First-principles data

Formula, Space group, Case, Method, Separation of the tungsten–carbon neighbours most extended by the load at 0% applied tensile strain [Å], Separation of the tungsten–carbon neighbours most extended by the load at 1% applied tensile strain [Å], Separation of the tungsten–carbon neighbours most extended by the load at 2.5% applied tensile strain [Å], Separation of the tungsten–carbon neighbours most extended by the load at 5% applied tensile strain [Å], Separation of the tungsten–carbon neighbours most extended by the load at 7.5% applied tensile strain [Å], Separation of the tungsten–carbon neighbours most extended by the load at 10% applied tensile strain [Å]
WC, P-6m2, "WC-type structure, in tension along [2-1-13], other stresses relaxed", r²SCAN, 2.199, 2.216, 2.243, 2.289, 2.336, 2.384